Simulation summary

## fluorinated monoclinic HfO2(001), with 7.6 bridging F per nm², reacted SiCl4 (split into Cl3Si (on Hf and O) and Cl (on Hf)), coverage 0.95 per nm²
r²SCAN on r²SCAN+rVV10 geometries results
remark: one of several forms of this termination; the surface is metastable, as it has a lower form; other products may be lower
ΔVL on adsorption with respect to the adsorbate-free substrate: 0.17 eV

## a-SiO₂ (4.1 F/nm²), intact adsorbed AlCl3, coverage 0.69 per nm²
r²SCAN on r²SCAN+rVV10 geometries results
remark: one small patch, and a learned potential made the glass; the surface is metastable, as it has a lower form
ΔVL on adsorption with respect to the adsorbate-free substrate: 0.76 eV

## pristine β-Si₃N₄(101̄0), reacted acetic acid (split into C2H3O2 (on Si) and H (on N)), coverage 0.76 per nm²
r²SCAN on r²SCAN+rVV10 geometries results
remark: other products may be lower
ΔVL on adsorption with respect to the adsorbate-free substrate: -1.45 eV

## clean rutile TiO₂(110), reacted acetic acid (split into C2H3O2 (on Ti) and H (on O)), coverage 0.87 per nm²
r²SCAN on r²SCAN+rVV10 geometries results
remark: other products may be lower
ΔVL on adsorption with respect to the adsorbate-free substrate: -0.93 eV

## bare Si(111), with adatoms and rest atoms (2×2), reacted SiCl4 (split into Cl3Si (on Si) and Cl (on Si)), coverage 0.65 per nm²
r²SCAN on r²SCAN+rVV10 geometries results
remark: the real surface's full reconstruction is left out; other products may be lower
ΔVL on adsorption with respect to the adsorbate-free substrate: 0.25 eV

## (100)-oriented Si₀.₅Ge₀.₅ in the 2×1 dimer reconstruction with one chemisorbed H at every dimer atom, adsorbed product of the step Si-H* + SiH3(NiPr2) → Si-SiH3* + HNiPr2, coverage 0.82 per nm²
r²SCAN on r²SCAN+rVV10 geometries results
remark: one random arrangement of the alloy; the product may have lower forms
ΔVL on adsorption with respect to the adsorbate-free substrate: 0.02 eV

## bare Ge(100), with buckled dimers (p(2×2)), intact adsorbed CoCp(CO)2, coverage 0.78 per nm²
r²SCAN on r²SCAN+rVV10 geometries results
ΔVL on adsorption with respect to the adsorbate-free substrate: -1.07 eV

## GaN(101̄0) slab with each top Ga terminated by a single NH₂ and each top N by a single H, reacted acetic acid (split into C2H3O2 (with no bond to the surface) and H (on N)), coverage 1.01 per nm²
r²SCAN on r²SCAN+rVV10 geometries results
remark: other products may be lower
ΔVL on adsorption with respect to the adsorbate-free substrate: 0.25 eV

## bare (1̄11) surface of monoclinic ZrO₂, intact adsorbed W(CO)6, coverage 0.75 per nm²
r²SCAN on r²SCAN+rVV10 geometries results
ΔVL on adsorption with respect to the adsorbate-free substrate: 0.57 eV

## hydroxylated bixbyite In2O3(111), with 3.4 bridging OH per nm², adsorbed product of the step OH* + CF3COOH → O2CCF3* + H2O, coverage 0.56 per nm²
r²SCAN on r²SCAN+rVV10 geometries results
remark: the product may have lower forms
ΔVL on adsorption with respect to the adsorbate-free substrate: 0.40 eV

## clean hexagonal La₂O₃(0001), reacted acetylacetone (enol) (split into C5H7O2 (on La) and H (on O)), coverage 0.83 per nm²
r²SCAN on r²SCAN+rVV10 geometries results
remark: other products may be lower
ΔVL on adsorption with respect to the adsorbate-free substrate: -0.57 eV